DFT results

1. non-crystalline InGaZnO₄, Ga atom (bonded to 4 O; 3.02 Å from the defect) at an O vacancy holding one H (charge -1; as H on metal; the missing O was bonded to 1 Ga and 2 Zn; nearest metals Zn at 1.9 Å, Ga at 2.0 Å, Zn at 2.1 Å, Ga at 2.6 Å and Zn at 2.9 Å): r2SCAN (remark: not checked against measurements; a learned potential made the glass; metals trap two of the electrons, and in HSE06 such forms are almost never as stable as charge +1; includes a lasting rearrangement of the glass; without the cell's charged background, about 0.2 eV higher per unit of positive charge; with the core hole its sign may differ) Ga 1s binding energy shift without final-state effects, relative to the Ga average in the defect-free film -0.12 eV, initial-state ΔBE(Ga 1s) vs. the same atom without the defect 0.05 eV